Crystal  Symmetry  System  Theory  Remark  Result
TiRu2Pt2Al3  P4mm  Au substituting for Ru (next to 4 Al, 1 Pt, 5 Ru and 4 Ti), 1 in 8  HSEsol  doubtful: the cell isn't fully relaxed  density of states within about 0.4 eV of the Fermi level 0.235 states/eV per atom
ZrNi4Cu  F-43m, no. 216  neutral copper on the zirconium site (Cu(Zr)), 24-atom cell  PBEsol  -  density of states within about 0.4 eV of the Fermi level 0.932 states/eV per atom
Si2Te3  -  neutral silicon on the tellurium site (Si(Te)) in a sheet, 30-atom cell, Si-rich  PET-OMat-S (machine-learned potential)  -  defect formation energy 1.42 eV
NdSF(100)  P4/nmm, no. 129  5.8 Å film  PBEsol  -  surface energy 0.83 J/m²
MoSi2-type Cr2Al  -  molybdenum substitutional on chromium (Mo(Cr)), 25% Mo  r2SCAN  -  lattice constant a 3.005 Å; lattice constant c 8.772 Å; mean distance from the doped site to its 4 nearest neighbours 2.450 Å; change in volume per atom 6.920 %
HfCrFeAl  F-43m, no. 216  neutral hafnium vacancy (V(Hf)), 32-atom cell  r2SCAN  doubtful  mean outward shift of the defect site's first shell of neighbours -0.411 Å; largest shift of a host atom 1.141 Å
Ba6AlIn3O12  Amm2, no. 38  -  MACE-MPA-0 (machine-learned potential)  -  energy of formation -2.42 eV per atom
orthorhombic ZnSiN2  Pna21  Mo substituting for Si, 1 in 8  r2SCAN+rVV10  -  net spin moment of the cell 2 μB; largest spin moment on one atom 0.928 μB
AuAgCu2  P4/mmm, no. 123  -  TM  -  density of states within about 0.4 eV of the Fermi level 0.281 states/eV per atom
KAg2FeV2O8  P-3, no. 147  neutral potassium on the silver site (K(Ag)), 42-atom cell  PBEsol+DMFT  not the ground state  largest lasting moment of a d shell in the paramagnet 4.644 μB; largest instantaneous moment of a d shell 4.681 μB
AuSb2S2  P21/m  sheet, 2 layers  r2SCAN+SOC  doubtful: the k-mesh, or the interpolation on it, may be too coarse  density of states within about 0.2 eV of the Fermi level 0.214 states/eV per atom
ZrI2Cl  Amm2  Br substituting for I (site 2 of 3), 1 in 16  HSE06+D3(BJ)  -  substitution energy -0.33 eV